First-principles data

## Al_Hf–V_O complex at the 180° (010) domain wall in orthorhombic Pca2_1 HfO2, tetragonal distortion in antiphase across a Pbca-like boundary, polar layers not offset, net charge +1, pair at nonpolar parent coordinates (0, 0, 0) and (0.25, -0.25, -0.25), O site of coordination number 3, 53 Å² of boundary per pair
LDA on r2SCAN+rVV10 geometries results
remark: not checked against measurements; uncorrected for its images' field, which can attract the wall
binding energy to the wall (positive if they attract): -0.012 eV
size of its energy difference between the two domains: 0.265 eV

## V_N at a (21-30) 180° domain wall in wurtzite AlN, inversion domain boundary (IDB*) stepping via migration of its kinks, kink spacing 2½ cells, +4% biaxial strain normal to the polar axis, q = +1, 83 Å² of wall per defect
LDA on r2SCAN+rVV10 geometries results
remark: not checked against measurements; uncorrected for its images' field, which can attract the wall
binding energy to the wall (positive if they attract): 0.149 eV
size of its energy difference between the two domains: 0.000 eV

## H on the O sublattice at the 180° domain boundary on (010) in polar orthorhombic HfO2 (Pca2_1, No. 29), Pbca-type wall with reversed tetragonal displacements and in-register polar layers, defect of charge +1 at fractional coordinates (0.25, 0.25, 0.25) of the nonpolar parent, 4-fold oxygen site, wall area per defect 53 Å²
r2SCAN+rVV10 results
remark: not checked against measurements; uncorrected for its images' field, which can attract the wall
binding energy to the wall (positive if they attract): -0.001 eV
size of its energy difference between the two domains: 0.000 eV

## Te on the Hf sublattice at the 180° domain boundary on (010) in polar orthorhombic Hf0.5Zr0.5O2 (Pca2_1, No. 29), tetragonal distortion in antiphase across a Pbca-like boundary, polar layers not offset, cation planes alternating along the c axis, net charge 0, defect at nonpolar parent coordinates (0, 0, 0), 53 Å² of boundary per defect
LDA on r2SCAN+rVV10 geometries results
remark: not checked against measurements
binding energy to the wall (positive if they attract): 0.022 eV
size of its energy difference between the two domains: 0.000 eV

## Zr on the Hf sublattice at the 180° domain boundary on (010) in polar orthorhombic HfO2 (Pca2_1, No. 29), Pbca-type wall (tetragonal X2⁻ mode changes sign, polar layers in register), net charge 0, defect at fractional position (0, 0, 0) of the nonpolar parent, wall area 53 Å² per defect
r2SCAN on r2SCAN+rVV10 geometries results
remark: not checked against measurements
binding energy to the wall (positive if they attract): 0.001 eV
size of its energy difference between the two domains: 0.000 eV

## (Mg_Ti–V_O) defect associate at the 180° domain wall lying in the (100) plane of tetragonal BaTiO3, with a and b clamped to SrTiO3, charge 0, defect at (0.5, 0.5, 0.5) and (0.5, 0.5, 0) of the non-polar parent's cell, one defect per 65 Å² of wall
PBEsol on r2SCAN+rVV10 geometries results
remark: not checked against measurements; the defect partly reverses its neighbours
binding energy to the wall (positive if they attract): 0.033 eV
size of its energy difference between the two domains: 0.031 eV

## hafnium substituting for aluminum at the 180-degree domain wall on (10-10) in wurtzite AlN, IDB* (zigzag), biaxial (0001) strain of -2%, defect charge state +1, areal density on the wall 1/(92 Å²)
LDA on r2SCAN+rVV10 geometries results
remark: not checked against measurements; uncorrected for its images' field, which can attract the wall
binding energy to the wall (positive if they attract): 0.020 eV
size of its energy difference between the two domains: 0.000 eV

## H on the O sublattice at the 180° domain boundary on (100) in polar orthorhombic Hf0.5Zr0.5O2 (Pca2_1, No. 29), with the tetragonal pattern reversed and the polar layers in register, cations ordered in planes that alternate along c, charge +1, defect at (0.25, 0.75, 0.25) of the non-polar parent's cell, 3-fold O site, one defect per 51 Å² of wall
LDA on r2SCAN+rVV10 geometries results
remark: not checked against measurements; the two domains differ here, though by symmetry they shouldn't; the wall doesn't stay at some places; the wall slides freely from some places; uncorrected for its images' field, which can attract the wall
binding energy to the wall (positive if they attract): 0.305 eV

## Y on the Zr sublattice at the 180° domain boundary on (010) in polar orthorhombic ZrO2 (Pca2_1, No. 29), Pbca-type wall (tetragonal X2⁻ mode changes sign, polar layers in register), net charge -1, defect at fractional position (0, 0, 0) of the nonpolar parent, wall area 54 Å² per defect
HSE06 on r2SCAN+rVV10 geometries results
remark: not checked against measurements; uncorrected for its images' field, which can attract the wall
binding energy to the wall (positive if they attract): 0.046 eV
size of its energy difference between the two domains: 0.000 eV

## Zr in place of Ga at the 180° domain wall on (10-10) in wurtzite GaN, the zigzag inversion boundary IDB*, charge +1, one defect per 99 Å² of wall
LDA on r2SCAN+rVV10 geometries results
remark: not checked against measurements; uncorrected for its images' field, which can attract the wall
binding energy to the wall (positive if they attract): 0.095 eV
size of its energy difference between the two domains: 0.000 eV

## Bi on the Hf sublattice at the 180° domain boundary on (010) in polar orthorhombic Hf0.5Zr0.5O2 (Pca2_1, No. 29), tetragonal distortion in antiphase across a Pbca-like boundary, polar layers not offset, cation planes alternating along the c axis, net charge -1, defect at nonpolar parent coordinates (0, 0, 0), 53 Å² of boundary per defect
PBEsol on r2SCAN+rVV10 geometries results
remark: not checked against measurements; uncorrected for its images' field, which can attract the wall
binding energy to the wall (positive if they attract): 0.067 eV
size of its energy difference between the two domains: 0.000 eV

## scandium replacing aluminum paired with a vacancy of nitrogen at the 180-degree domain wall on (21-30) in wurtzite AlN, IDB* wall with one kink per 2.5 unit cells, moving by kink propagation, q = +1, defect sites (0.333, 0.667, 0) and (0.333, 0.667, 0.5) in the non-polar parent cell, wall area per defect 82 Å²
r2SCAN on r2SCAN+rVV10 geometries results
remark: not checked against measurements; uncorrected for its images' field, which can attract the wall
binding energy to the wall (positive if they attract): 0.214 eV
size of its energy difference between the two domains: 0.211 eV

## substitutional Y on the Hf site at the 90° head-to-tail (011) domain wall of orthorhombic Pca2_1 Hf0.5Zr0.5O2, a twin that exchanges b and c, by the operation (a,c,b), cations ordered in planes that alternate along a, charge -1, defect at (0, 0, 0) of the non-polar parent's cell, one defect per 75 Å² of wall
PBEsol on r2SCAN+rVV10 geometries results
remark: not checked against measurements; the periodic cell distorts the wall's potential step; a deeper place may be missing; uncorrected for its images' field, which can attract the wall
binding energy to the wall (positive if they attract): 0.059 eV

## F in place of O at the 180° domain wall on (100) in tetragonal PbTiO3, with a and b clamped to SrTiO3, charge +1, defect at (0.5, 0.5, 0) of the non-polar parent's cell, one defect per 65 Å² of wall
r2SCAN+rVV10 results
remark: not checked against measurements; uncorrected for its images' field, which can attract the wall
binding energy to the wall (positive if they attract): 0.161 eV
size of its energy difference between the two domains: 0.001 eV

## Nb substituting for Ti at the 180° domain wall on (100) in tetragonal PbTiO3, a and b locked to those of SrTiO3, defect with q = +1 at (0.5, 0.5, 0.5) (non-polar parent cell, fractional), A_wall = 145 Å² per defect
LDA on r2SCAN+rVV10 geometries results
remark: not checked against measurements; uncorrected for its images' field, which can attract the wall
binding energy to the wall (positive if they attract): 0.031 eV
size of its energy difference between the two domains: 0.001 eV

## magnesium replacing zinc paired with a vacancy of oxygen at the 180-degree domain wall on (21-30) in wurtzite ZnO, IDB* wall with one kink per 2.5 unit cells, moving by kink propagation, q = 0, defect sites (0.333, 0.667, 0) and (0.333, 0.667, -0.5) in the non-polar parent cell, wall area per defect 89 Å²
LDA on r2SCAN+rVV10 geometries results
remark: not checked against measurements
binding energy to the wall (positive if they attract): 0.106 eV
size of its energy difference between the two domains: 0.458 eV

## Sr on the Hf sublattice at the 180° domain boundary on (010) in polar orthorhombic HfO2 (Pca2_1, No. 29), Pbca-type wall (tetragonal X2⁻ mode changes sign, polar layers in register), net charge -2, defect at fractional position (0, 0, 0) of the nonpolar parent, wall area 53 Å² per defect
PBEsol on r2SCAN+rVV10 geometries results
remark: not checked against measurements; uncorrected for its images' field, which can attract the wall
binding energy to the wall (positive if they attract): 0.098 eV
size of its energy difference between the two domains: 0.000 eV

## interstitial O at the 180° domain wall on (010) in polar orthorhombic (Pca21) Hf0.5Zr0.5O2, tetragonal distortion in antiphase across a Pbca-like boundary, polar layers not offset, cation planes alternating along the c axis, net charge -2, defect at nonpolar parent coordinates (0.5, 0, 1), 53 Å² of boundary per defect
r2SCAN on r2SCAN+rVV10 geometries results
remark: not checked against measurements; the defect partly reverses its neighbours; the defect changes its form as the wall passes; a layer can be half reversed, so the wall's places are only nominal; the extra O can hold its layer partly reversed; uncorrected for its images' field, which can attract the wall
binding energy to the wall (positive if they attract): 0.022 eV

## boron substituting for aluminum at the 180-degree domain wall on (21-30) in wurtzite AlN, kinked IDB*, kink spacing 2½ cells, migrating by kink motion, charge state 0, one defect per 123 Å² of wall
PBEsol on r2SCAN+rVV10 geometries results
remark: not checked against measurements
binding energy to the wall (positive if they attract): 0.200 eV
size of its energy difference between the two domains: 0.000 eV

## O vacancy at the 180° domain wall on (110) in polar orthorhombic (Pca2₁) HfO2, with the tetragonal pattern reversed and the polar layers in register, charge 0, defect at (0.25, 0.75, 0.25) of the non-polar parent's cell, 3-fold O site, one defect per 73 Å² of wall
LDA on r2SCAN+rVV10 geometries results
remark: not checked against measurements
binding energy to the wall (positive if they attract): 0.306 eV
size of its energy difference between the two domains: 0.001 eV

## complex of one aluminum vacancy and one oxygen atom substituting for nitrogen at the (11-20)-oriented 180° domain wall of wurtzite AlN, armchair wall between inversion domains, defect charge -2, coordinates (0.333, 0.667, 0) and (0.333, 0.667, -0.5) referred to the nonpolar parent cell, one complex in 107 Å² of wall
r2SCAN+rVV10 results
remark: not checked against measurements; the defect partly reverses its neighbours; uncorrected for its images' field, which can attract the wall
binding energy to the wall (positive if they attract): 0.269 eV
size of its energy difference between the two domains: 0.870 eV

## a vacancy of O at the head-to-tail 90° domain wall on (101) in tetragonal PbTiO3, charge +2, defect at (0, 0.5, 0.5) of the non-polar parent's cell, one defect per 89 Å² of wall
HSE06 on r2SCAN+rVV10 geometries results
remark: not checked against measurements; the periodic cell distorts the wall's potential step; uncorrected for its images' field, which can attract the wall
binding energy to the wall (positive if they attract): 0.071 eV
size of its energy difference between the two domains: 0.294 eV

## W on the Zr sublattice at the 180° domain boundary on (010) in polar orthorhombic ZrO2 (Pca2_1, No. 29), Pbca-type wall (tetragonal X2⁻ mode changes sign, polar layers in register), net charge +2, defect at fractional position (0, 0, 0) of the nonpolar parent, wall area 54 Å² per defect
HSE06 on r2SCAN+rVV10 geometries results
remark: not checked against measurements; uncorrected for its images' field, which can attract the wall
binding energy to the wall (positive if they attract): -0.012 eV
size of its energy difference between the two domains: 0.001 eV

## O-bonded Hi⁺ at the (10-10) 180° domain wall in w-ZnO, IDB*-type inversion domain wall (zigzag), defect in the +1 charge state, areal defect density 1/101 Å⁻²
PBEsol on r2SCAN+rVV10 geometries results
remark: not checked against measurements; the defect partly reverses its neighbours; uncorrected for its images' field, which can attract the wall
binding energy to the wall (positive if they attract): 0.351 eV
size of its energy difference between the two domains: 0.000 eV